Computed values

[HLE16] monoclinic HfZr2S3Se3 in Cm, biaxially strained by +1.6% in the (001) plane: harmonic average of the effective mass of holes over crystal directions = 1.086 m_e